| Formula | Space group | System | Method | Work function [eV] |
|---|---|---|---|---|
| Bi3Se3O | P63/m | (0001) surface, 15.1 Å film | GGA-PBEsol | 3.5 |
| Ba2CuN2(100) slab | I4/mmm, tetragonal | 6.0 Å thick film | HSE | 2.6 |
| La3SnSb2(100) slab | Immm, orthorhombic | 9.0 Å thick film | r2SCAN+SOC | 3.7 |
| RhNiSi4(11-20) slab | R-3m, rhombohedral | 3.9 Å thick film | r2SCAN+rVV10 | 4.7 |
| MgHfBi(100) slab | P4/nmm, tetragonal | 4.3 Å thick film | vdW-DF3-opt1 | 4.0 |
| SrCaAu2Ga2(11-20) slab | P-3m1, trigonal | 9.1 Å thick film | vdW-DF3-opt2 | 3.6 |
| CrP2(100) slab | C2/m, monoclinic | 14.1 Å thick film | r²SCAN | 4.7 |
| alpha-RhBi2(001) slab | - | 12.3 Å thick film | GGA-PBEsol | 4.3 |